DFT results

compound & space group & system & functional & min. optical phonon freq. at Γ (imag. as negative) [1/cm] \\
\hline
cubic O6 Ru1 Sc1 Sr2 & Fm-3m, #225 & with the lattice vectors of Ba2ScRuO6 & HSE06 & -107.0 \\
2H-MoTe$_2$ & - & shear strain of +3.6% between the [11-20] and [0001] directions & rVV10 & 20.04 \\